formula & symmetry & system & theory & remark & result \\
\hline
gaseous PtHMe3 & - & name: hydridotrimethylplatinum & binary-encounter-Bethe (BEB) theory on G0W0 levels//ωB97X-D3(BJ) & not checked against measurements & total electron-impact ionization cross section at 10 eV 0.363 Å²; total electron-impact ionization cross section at 12 eV 1.30 Å²; total electron-impact ionization cross section at 15 eV 3.43 Å²; total electron-impact ionization cross section at 20 eV 7.66 Å²; total electron-impact ionization cross section at 30 eV 13.2 Å²; total electron-impact ionization cross section at 50 eV 17.3 Å² \\
amorphous In-Zn oxide (In:Zn = 1:2) & - & Zn atom (bonded to 5 O; 3.56 Å from the defect) at interstitial H (charge -1; as H on metal; nearest metals Zn at 1.6 Å, Zn at 1.9 Å, In at 2.2 Å, Zn at 3.0 Å and In at 3.4 Å) & r²SCAN & not checked against measurements; a learned potential made the glass; usually not the lowest form at this charge; without the cell's charged background, about 0.2 eV higher per unit of positive charge; with the core hole its sign may differ & initial-state Zn 1s binding-energy shift (relative to its element's mean in the defect-free film) 0.10 eV; initial-state Zn 1s binding-energy shift (relative to the same atom without the defect) -0.41 eV \\
breaking of the Si-N bond by H$_2$F$_3$⁻(aq) in SiN_x modeled as the cluster Si(NH$_2$)(OH)$_2$-NHSiH$_3$ & - & associative attack at 1 molar etchant, with 3 more water molecules included explicitly & PBE0-D3(BJ)/SMD//B3LYP-D4 & this method missed its lab check; the change with temperature is unreliable; probably overstates the barrier, as another protonated group would leave first; ωB97M-V's Si-N barriers are far below those from measured etch rates & log10 of the Eyring rate per bond in s⁻¹ (80 °C, 1 mol/L of etchant) 7.9 \\
Si-Si back-bond oxidation of edge Si(OH)F-Si on an H-saturated Si10 cluster mimicking a (100) silicon face, by H$_2$O$_2$ and HF in water & - & multi-step oxidation pathway, 3 extra explicit waters, 1 mol L⁻¹ pre-associated etchant & B3LYP-D4/C-PCM & this method missed its lab check & Gibbs energy rise at 25 °C (between the two points that set ωB97M-V's barrier) 63.2 kJ/mol \\
clean monoclinic ZrO$_2$(-111) slab & - & N atom (bonded to 3 Si, and to Zr of the surface) of intact adsorbed trisilylamine, 0.75 nm⁻² coverage & r²SCAN on r²SCAN+rVV10 geometries & at best metastable, as a reacted form is lower & Bader charge of N (ground state) -2.24 e; Bader charge of N (with the core hole, counting its charge) -1.72 e; adsorbate's gain of Bader electrons with the core hole (which overstates the charge transfer) 0.22 \\
reaction of the HF$_2$⁻ anion with TaO(OH)$_2$–OTaO(OH)$_2$ (model compound for Ta$_2$O$_5$) that cleaves the Ta–O linkage in water & - & no further explicit waters, etchant at 1 mol/L, a path on which the metal first binds the new group & ωB97M-V/C-PCM//B3LYP-D4 & this method missed its lab check; the change with temperature is unreliable; rough, as its top isn't a saddle; the metal has fewer neighbors than in many solids, so may react far more easily than its film; the metal may hold too few waters; with so few waters the barrier may be far off; ωB97M-V's barriers on metals are below measured ones; forms with a further bridge, which can be much lower, were left out & log10 of the Eyring rate per bond in s⁻¹ (80 °C, 1 mol/L of etchant) 3.1 \\
cubic TaC & Fm-3m & iron hopping between interstitial positions & optB86b-vdW on r²SCAN geometries & not checked against measurements & migration barrier (in all three dimensions) 2.02 eV; solution energy at the highest saddle (against bulk Fe) 7.14 eV \\
Ge(100)(2×1) with 0.5 ML OH and 0.5 ML H paired on each dimer, with OH confined to one side of the row & - & Cl atom (in Cl3Si; bonded to Si; one of 3 alike) of reacted SiHCl3 (split into Cl3HOSi (with OH from the slab, with no bond to the surface) and H (on Ge)), 0.78 nm⁻² coverage & HSE06 ΔSCF on r²SCAN+rVV10 geometries & not checked against measurements; other products may be lower & core-level Cl 2p3/2 binding-energy shift (relative to Cl bonded to Si in gaseous SiHCl3) -1.52 eV \\
isolated W adatom on Cu(111) whose top layer contains Si at a fraction of 1/4 & - & - & transition-state theory on RPBE with r²SCAN+rVV10's prefactor & not checked against measurements; functionals disagree on its spin; the added element's arrangement is assumed; the prefactor is assumed, and may be tenfold off & rate per path of exchange with a surface atom (25 °C) 37000 s⁻¹; rate per path of exchange with a surface atom (100 °C) 1.7e+06 s⁻¹; rate per path of exchange with a surface atom (250 °C) 1.3e+08 s⁻¹; rate per path of exchange with a surface atom (400 °C) 1.4e+09 s⁻¹ \\
bare Ru(0001) slab & - & Co atom (bonded to 4 C and Co, and to 2 Ru of the surface; one of 2 alike) of intact adsorbed dicobalt hexacarbonyl tert-butylacetylene, 0.63 nm⁻² coverage & PBEsol ΔSCF on r²SCAN+rVV10 geometries & not checked against measurements; partly dissociated, with a bond stretched by over 18%; less sure for a transition metal in a compound & core-level Co 2p3/2 binding-energy shift (relative to Co bonded to 5 C and Co in gaseous CCTBA, after adding the adsorbate-free surface's work function) -2.44 eV \\
the reactant complex of the gas-phase abstraction Mo((CH3)3CN)2(N(CH3)2)2 + OH → Mo(CH3C(CH2)(CH3)N)((CH3)3CN)(N(CH3)2)2 + H2O & - & doublet & r²SCAN-D4//ωB97X-D3(BJ) & not checked against measurements & enthalpy at 298 K relative to the separated reactants -166.0 kJ/mol \\
bare Al(111) & - & reaction WCl5 → WCl4* + Cl* (dissociative adsorption), 1.10 nm² cell & r²SCAN+rVV10 & not checked against measurements & adsorption energy before reaction (negative if bound) -2.90 eV; reaction energy (from the separated reactants to the product) -3.21 eV; reaction energy (from the separated reactants to the product, at the best site found) -3.37 eV \\
substrate-free cubic CeO$_2$ film (Fm-3m fluorite phase, (100) orientation, 6 cation layers) & - & 1 substitutional (NH)_O per 29 Å² of each surface & one-shot HSE06 on r²SCAN+rVV10 orbitals and geometries & not checked against measurements; sensitive to the arrangement of H; one-shot gaps come out too wide in this compound; the k-mesh can miss a band edge & electron affinity (mean of both faces) 2.91 eV; computed band gap (counting any surface states) 3.13 eV \\
tetragonal Ti$_2$N & P4$_2$/mnm & rhenium diffusion via vacancies, occupying the Ti lattice site, associated with a missing Ti atom & r²SCAN & this method missed its lab check & activation energy of diffusion at a fixed vacancy concentration 3.27 eV \\
the aqueous oxidation of the Si-H bond of SiH2(GeH3)-H (a cluster model of SiGe) by H2O2 with NH3 & - & 3 further explicit waters, etchant at 1 mol/L, its parts already together, multistep oxidation & ωB97M-V/C-PCM//B3LYP-D4 & this method missed its lab check & Gibbs energy of the reactant complex relative to the separated reactants (25 °C) 36.3 kJ/mol; Gibbs energy of the first transition state relative to the separated reactants (Si-O forms, 25 °C) 63.6 kJ/mol; Gibbs energy of the intermediate relative to the separated reactants (adduct, 25 °C) 59.4 kJ/mol; Gibbs energy of the second transition state relative to the separated reactants (H-O forms, Si-H breaks and O-O breaks, 25 °C) 114.7 kJ/mol; Gibbs energy of the product complex relative to the separated reactants (25 °C) -387.7 kJ/mol \\
polar orthorhombic (Pca21) Hf0.5Zr0.5O2 with Y on 6.25% of the cation sites and P on 6.25% of the cation sites & - & stress-free, one quasi-random Hf14Zr14Y2P2O64 cell, single domain, axis 1 the long one and 3 along the polarization as counted from fluorite & DFT-LDA & not checked against measurements; functionals disagree widely & piezoelectric constant d33 -1.1 pm/V; piezoelectric constant d33,f of a clamped film (along c) -2.57 pm/V \\
Ni(111) with an adatom & - & reaction Ni* + CO(g) → Ni(CO)* at the added Ni atom (originally bonded to 3 Ni), 1.30 nm² cell & rev-vdW-DF2//r²SCAN+rVV10 & not checked against measurements & reaction energy of the ligand's uptake -1.77 eV \\
amorphous In-Ga-Zn oxide (In:Ga:Zn = 10:1:1) & - & O atom (bonded to 3 In; to 4 In without the defect; 2.48 Å from the defect) at interstitial H (charge -1; as H on metal; nearest metals In at 1.9 Å, In at 2.1 Å, Ga at 2.3 Å, Ga at 2.6 Å and In at 2.8 Å) & r²SCAN & such values missed their lab check; a learned potential made the glass; usually not the lowest form at this charge & quadrupole coupling C_Q of ¹⁷O 4.61 MHz; field-gradient asymmetry η 0.23 \\
reaction Hf(MeCp)2* + H* → Hf(MeCp)* + MeCpH* on Si-terminated HfSi(210) (axes b < c < a) & - & MeCpH: 1-methylcyclopentadiene & harmonic transition-state theory on RPBE//rev-vdW-DF2 & a lower minimum lies just before the saddle; only an estimate, as no saddle converged & log10 of the forward rate constant in s⁻¹ (200 °C, per site at unit coverages) 9.5; log10 of the forward rate constant in s⁻¹ (300 °C, per site at unit coverages) 10.1; log10 of the forward rate constant in s⁻¹ (400 °C, per site at unit coverages) 10.6 \\
the reaction Si3H8* → SiH3SiH2SiH2* + H* on Si-terminated tetragonal WSi2(112) precovered with 9.6 Si per nm² & - & 1.24 nm² cell & r²SCAN+rVV10//rev-vdW-DF2 & the same calculation in rev-vdW-DF2 missed its lab check on clean surfaces' barriers; the surface itself rearranges & reverse activation barrier from the separately adsorbed products 1.75 eV \\
the reactant complex of the gas-phase reaction Si(OCH3)3(CH2CH2CH3) + Si(OH)(OSiH3)3 → Si(OH)(OCH3)2(CH2CH2CH3) + Si(OCH3)(OSiH3)3 & - & singlet; second reactant: a molecular model of a lone silanol; surface modeled: silica & PW6B95-D3(BJ)//ωB97X-D3(BJ) & not checked against measurements & enthalpy at 298 K relative to the separated reactants -55.8 kJ/mol \\
non-crystalline In-Zn oxide of metal composition In:Zn = 5:1 & - & In atom (bonded to 5 O; to 4 O without the defect; 3.11 Å from the defect) at an O vacancy (charge +2; the missing O was bonded to 3 In and 1 Zn; nearest metals Zn at 2.1 Å, In at 2.4 Å, In at 2.5 Å, In at 2.6 Å and In at 3.1 Å) & HSE06 on r²SCAN geometries & such values missed their lab check, which had only other elements; a learned potential made the glass & quadrupole coupling C_Q of ¹¹⁵In 269 MHz \\
cubic BN (F-43m) with Ge on 3.12% of the N sites (2.7×10²¹ cm⁻³) & - & periodic array of neutral dopants, at the undoped r2SCAN lattice, site symmetry 3m, no spin-orbit coupling & LAK on r²SCAN geometries & not checked against measurements; another form is close in energy, and other methods may prefer it & shift on doping of the fourth-lowest level into which the valence band edge splits (majority spin) 1.825 eV; spectral weight of the fourth-lowest level into which the valence band edge splits (majority spin) 15 % \\
non-crystalline Ga-Zn oxide of metal composition Ga:Zn = 2:1 & - & O atom (neighbours Ga at 1.83 Å (which has 4 O), Ga at 1.83 Å (3 O), Zn at 1.99 Å (4 O); 3.3 Å from the defect) at an O vacancy (charge +1; the missing O was bonded to 2 Ga and 1 Zn; nearest metals Ga at 1.8 Å, Zn at 1.9 Å, Ga at 2.2 Å, Ga at 2.7 Å and Zn at 3.3 Å) & HSE06 on r²SCAN geometries & not checked against measurements; a learned potential made the glass; this form is never the stable one in HSE06 & isotropic ¹⁷O hyperfine coupling -52.3 MHz; principal ¹⁷O hyperfine value (smallest in size) -40.6 MHz; principal ¹⁷O hyperfine value (middle in size) -40.9 MHz; principal ¹⁷O hyperfine value (largest in size) -75.5 MHz \\
zinc blende InP & F-43m & bismuth on the indium site (Bi$_{In}$), spin state with total moment 0 μB for defect charge +2 and 1 μB for defect charge +1 & DD-r²SCAN & such values missed their lab check & emission width at 0 K (electron capture at charge +2) 0.18 eV \\
SiO$_2$(101) (α-cristobalite, OSiMe3: 2.4 nm⁻², OH: 2.4 nm⁻²) & - & O atom (in a molecule with no bond to the surface; bonded to C and Si; one of 4 alike) of intact adsorbed Si(OEt)4, 0.61 nm⁻² coverage & PBEsol ΔSCF on r²SCAN+rVV10 geometries & not checked against measurements; one of several forms of this termination & core-level O 1s binding-energy shift (relative to O bonded to C and Si in gaseous Si(OEt)4) -0.36 eV \\
oxidation of the Si–Ge bond in the SiGe cluster model SiH(OH)$_2$-GeH$_3$ by ClO⁻ in water & - & with 3 extra water molecules treated explicitly, 1 mol L⁻¹ etchant, oxidation via a multistep mechanism & ωB97M-V/SMD//B3LYP-D4 & this method missed its lab check; only the oxidant's O transfer was searched, and its Cl transfer may be much faster; ωB97M-V's barriers for Ge and SiGe are far above those from measured etch rates & gas-phase electronic part of the Gibbs energy barrier at 25 °C -86.1 kJ/mol; continuum solvation part of the Gibbs energy barrier at 25 °C 51.4 kJ/mol; zero-point part of the Gibbs energy barrier at 25 °C 11.5 kJ/mol; thermal enthalpy part of the Gibbs energy barrier at 25 °C -2.1 kJ/mol; entropic (-TΔS) part of the Gibbs energy barrier at 25 °C 60.0 kJ/mol \\
free-standing wz-AlN(0001) (bulk space group P6_3mc, thickness of 6 cation layers) & - & (2×2) surface cell, NH$_2$⁻ on the positive face and H⁺ on the negative face, 1 of each added per 33 Å² & r²SCAN+rVV10 & not checked against measurements; without spin, though a triplet is lower in r2SCAN+rVV10; it may have no barrier to the lower form; only metastable & mean bond length of N bound to 3 cations (at the polarization's negative face) 1.81 Å; mean Bader charge of N bound to 3 cations (at the polarization's negative face) -2.16 e; mean bond length of NH bound to 3 cations (at the polarization's negative face) 1.89 Å; mean Bader charge of NH bound to 3 cations (at the polarization's negative face) -1.63 e \\
clean Mo(100) + 1.3 F/nm² & - & recoil ejection of F from the surface, PKA: outermost F with 2 F–Mo bonds to the surface, E$_{PKA}$ = 5.767 eV, direction: outward normal, cell: 0.79 nm², temperature: 0 K, one trajectory & r²SCAN molecular dynamics & the fragment may still share charge with the slab where its flight was stopped & gain in potential energy (at 7.25 fs) 0.98 eV; gain in potential energy (at 15.54 fs) 2.32 eV; gain in potential energy (at 23.63 fs) 3.19 eV; gain in potential energy (at 35.03 fs) 3.91 eV; gain in potential energy (at 48.22 fs) 4.28 eV \\
V_CH complex close to the SiO$_2$-on-polar-4H-SiC interface & - & distance from interface 1 3.8 Å, within 4H-SiC, (0001) Si-face in contact with SiO$_2$ & r²SCAN & one site in one model; not checked against measurements & binding energy (positive if bound) relative to a free H atom (charge +2 before and after) 2.00 eV; binding energy (positive if bound) relative to a free H atom (charge +1 before and after) 2.76 eV; binding energy (positive if bound) relative to a free H atom (charge 0 before and after) 2.57 eV; binding energy (positive if bound) relative to a free H atom (Fermi level at the VBM of 4H-SiC) 2.23 eV; binding energy (positive if bound) relative to a free H atom (Fermi level at mid-gap of 4H-SiC) 2.76 eV \\
amorphous indium gallium zinc oxide with an atomic ratio of In:Ga:Zn = 2:3:1 & - & O atom (bonded to 3 Ga; 3.78 Å from the defect) at interstitial H (charge -1; as a hydroxyl; nearest metals Ga at 2.4 Å, Zn at 2.6 Å, In at 2.8 Å, Ga at 3.0 Å and Ga at 3.1 Å) & r²SCAN & not checked against measurements; a learned potential made the glass; metals trap two of the electrons, and in HSE06 such forms are almost never as stable as charge +1; includes a lasting rearrangement of the glass; without the cell's charged background, about 0.2 eV higher per unit of positive charge; with the core hole its sign may differ & initial-state O 1s binding-energy shift (relative to its element's mean in the defect-free film) 0.29 eV; initial-state O 1s binding-energy shift (relative to the same atom without the defect) -0.18 eV \\
W segregant at the Ta-terminated Rh(111)/WC-type TaN(0001) coincidence interface & - & 1 solute per 1.00 nm², 16:13 surface unit cell match, twist angle 13.9°, TaN strain 1.5% and 1.5% & r²SCAN & not checked against measurements; an idealized interface, with no sites tried inside the TaN; the host has moments that may be an artifact; the conductor would break within itself first & free-surface segregation energy from a substitutional site in bulk Rh (negative if bound) (solute on the TaN fracture surface) 2.67 eV \\